Within hybrid DFT (HSE06), KHfCl14 [P1] is found to have a largest magnitude of the magnetisation integrated over one Cl-centred atomic sphere of 0.31 μB.

CuAgCsCl4 [P21/m] was studied in hybrid DFT (HSE06), where its largest magnitude of the magnetisation integrated over one Cu-centred atomic sphere equals 0.66 μB.